First-principles data

[r2SCAN+rVV10] YInPo2 [R-3m]: average volume per atom = 35.4 Å³ per atom
[r2SCAN] La4RuPd [C2/c]: average volume per atom = 29.2 Å³ per atom